Simulation summary

crystal, system, method, remark, result
α-cristobalite SiO₂(101) with a single-silanol surface concentration of 4.9 × 10¹⁴ cm⁻², "reaction O-SiH2(OH)* + H2O → O-SiH(OH)2* + H2 (co-reactant's ligand exchange; following O-H* + SiH2(NEt2)2 → O-SiH2(NEt2)* + HNEt2 and then O-SiH2(NEt2)* + H2O → O-SiH2(OH)* + HNEt2; the grafted Si is bonded to one O of the surface), cell area 1.63 nm²", r2SCAN+rVV10, -, "vacuum-referenced highest occupied level of the reacted slab once any volatile product has desorbed -8.19 eV; lowest unoccupied energy level of the product slab with respect to vacuum, without any gaseous by-product -1.48 eV; μ_after − μ_before for the surface in this step (per cell, outward component, without any gaseous product) 0.01 e Å"
"NH₂/NH-terminated β-Si₃N₄(0001) (6.0 and 6.0 nm⁻², respectively)", "reaction N-SiH2Me* + NH3 → N-SiHMe(NH2)* + H2 (co-reactant's ligand exchange; following N-H* + SiH3Me → N-SiH2Me* + H2; the grafted Si is bonded to one NH of the surface), cell area 1.50 nm²", r2SCAN+rVV10, -, position of the slab's highest filled level on the vacuum scale prior to the reaction step -4.44 eV; slab LUMO energy relative to vacuum before the reaction step -0.59 eV; change in outward dipole moment per cell from the initial surface to the transition state -0.47 e Å
H/Ge(111) at a coverage of one H on every top-layer Ge atom, "etch step (*Ge)Ge(OH)3 + H2O(g) → *GeH + Ge(OH)4(g) (H2O breaking the last Ge-Ge back bond; once the site has reacted with 2 H2O), cell area 1.25 nm²", r2SCAN+rVV10, "its k-points omit Γ, so the gap may be too wide", vacuum-referenced highest occupied eigenvalue of the slab prior to the step -4.72 eV; lowest unoccupied level of the slab relative to the vacuum level before reaction -3.22 eV
hydroxylated m-HfO₂(001) (7.6 bridging OH nm⁻²), "reaction O-AlEt2* + H2O → O-AlEt(OH)* + C2H6 (co-reactant's ligand exchange; following O-H* + AlEt3 → O-AlEt2* + C2H6; the grafted Al is bonded to two O of the surface), cell area 1.06 nm²", r2SCAN+rVV10, -, position of the slab's highest filled level on the vacuum scale prior to the reaction step -5.78 eV; slab LUMO energy relative to vacuum before the reaction step -2.54 eV; change in outward dipole moment per cell from the initial surface to the transition state 0.44 e Å
"Si₂N₂O (amorphous, surface groups per nm²: 1.7 NH₂, 3.4 OH, 3.4 NH)", "etch step (*N)(*O)2Si(NH2) + HCl(g) → (*N)(*O)SiCl(NH2) + *OH (HCl breaking the Si-O back bond), Si site, starting coordination 2 O (1.63, 1.64 Å) + 2 N (1.71, 1.72 Å), rupture of the 1.63 Å bond, lateral cell area 1.18 nm²", r2SCAN+rVV10, "one patch of a glass that a learned potential made; one site of one small amorphous model; the surface is metastable, as it has a lower form", vacuum-referenced highest occupied eigenvalue of the slab prior to the step -5.58 eV; lowest unoccupied level of the slab relative to the vacuum level before reaction -1.15 eV
"Si(110), with one H on each top Si atom", "etch step (*Si)(*SiH)SiF2 + H2O2(g) → (*SiH)SiF2(OH) + *Si(OH) (H2O2 breaking the Si-Si back bond; once the site has reacted with 1 HF), 1.25 nm² cell", r2SCAN+rVV10, "its k-points omit Γ, so the gap may be too wide", "vacuum-referenced highest occupied eigenvalue of the slab prior to the step -5.50 eV; lowest unoccupied level of the slab relative to the vacuum level before reaction -3.45 eV; vacuum-referenced energy of the slab's highest occupied state after reaction and desorption of any volatile product -5.42 eV; vacuum-aligned lowest unoccupied level of the product slab, free of gaseous products -3.33 eV"
"fluorinated wurtzite ZnO(0001), with 5.6 bridging F per nm²", "etch step *ZnF + *O + HF(g) + H2O(g) → *ZnF-F + *O-H + H2O(g), where F is shared with Zn and Zn (HF splitting its H-F bond over ZnF and O, with H2O as the proton's relay), at a site with one O that starts bonded to Zn at 1.94, Zn at 2.01, Zn at 2.04 and Zn at 2.05 Å, 1.08 nm² cell", r2SCAN+rVV10, the polar slab has an unscreened field, "vacuum-referenced highest occupied eigenvalue of the slab prior to the step -6.81 eV; lowest unoccupied level of the slab relative to the vacuum level before reaction -5.22 eV; vacuum-referenced energy of the slab's highest occupied state after reaction and desorption of any volatile product -6.93 eV; vacuum-aligned lowest unoccupied level of the product slab, free of gaseous products -5.31 eV"
"AlN(10-10), with one NH2 on each top Al and one H on each top N", "reaction N-H* + Ti(NMe2)4 → N-Ti(NMe2)3* + HNMe2 (first ligand exchange), 0.93 nm² cell", r2SCAN+rVV10, -, position of the slab's highest filled level on the vacuum scale prior to the reaction step -5.28 eV; slab LUMO energy relative to vacuum before the reaction step -1.14 eV
"hydroxylated α-Al2O3(0001), with 15.3 bridging OH per nm²", "reaction O-BCl2* + H2O → O-BCl(OH)* + HCl (co-reactant's ligand exchange; following O-H* + BCl3 → O-BCl2* + HCl; the grafted B is bonded to one O of the surface), 1.37 nm² cell", r2SCAN+rVV10, -, "position of the slab's highest filled level on the vacuum scale prior to the reaction step -6.19 eV; slab LUMO energy relative to vacuum before the reaction step -0.96 eV; vacuum-referenced highest occupied level of the reacted slab once any volatile product has desorbed -6.35 eV; lowest unoccupied energy level of the product slab with respect to vacuum, without any gaseous by-product -1.06 eV"